Simulation summary

Crystal, System, Method, Remark, ⁷¹Ga quadrupole coupling constant (C_Q) [MHz]
amorphous oxide of In and Ga in the atomic ratio 1:5, "Ga atom (bonded to 4 O; 3.75 Å from the defect) at an O vacancy (charge 0; the missing O was bonded to 3 Ga; nearest metals Ga at 1.5 Å, Ga at 1.6 Å, Ga at 2.1 Å, Ga at 3.3 Å and Ga at 3.4 Å)", HSE06 on r²SCAN geometries, "such values missed their lab check; a learned potential made the glass; the sign means little, as η is near 1", -24.6